Within DFT-r2SCAN, the (010) facet of ZnCu2SiS3Se (Cm, #8) (3.7 Å slab) is found to have an E_vac − E_VBM of 5.81 eV. Within sX-LDA, a sheet of BiSeBr (remark: doubtful) is found to have an E_vac − E_VBM of 6.82 eV. A 2D sheet of MoWSSe3 (Pmc2_1, #26) (2-layer stack) was studied in HSE12+SOC (remark: doubtful), where its E_vac − E_VBM equals 5.81 eV. The (010) facet of HgCd2Te3 (Cc, #9) (20.7 Å slab) was studied in optB88-vdW, where its E_vac − E_VBM equals 5.22 eV. Within r2SCAN-L, a 2D sheet of ZrS2Br2 is found to have an E_vac − E_VBM of 6.28 eV. The (100) surface of Cd2ZnS2Te (Imm2) (4.1 Å film) was studied in DFT-HSE06, where its E_vac − E_VBM equals 6.00 eV. Within PBE0@PBE, a 2D sheet of monoclinic GaTe (2-layer stack) is found to have an E_vac − E_VBM of 5.61 eV. As measured, GaTe (C2/m) has an ionisation energy of 4.95 eV. Within DFT-r2SCAN, a sheet of Mo5S3Se7 (Cm) (2 layers) (remark: doubtful) is found to have an E_vac − E_VBM of 5.46 eV. The (100) facet of TiCsSeS2 (P-1, #2) (10.8 Å slab) was studied in GAM, where its E_vac − E_VBM equals 4.83 eV. The (010) surface of Cd2OS (Cm) (9.7 Å film) was studied in DFT-PBEsol, where its E_vac − E_VBM equals 5.74 eV. Within DFT-PBEsol, the (11-20) facet of Ga4BAs4Sb (R3m, #160) (3.9 Å slab) is found to have an E_vac − E_VBM of 5.30 eV. Within DFT-r2SCAN, the (0001) facet of CdO (P6_3/mmc, #194) (9.5 Å slab) is found to have an E_vac − E_VBM of 5.45 eV.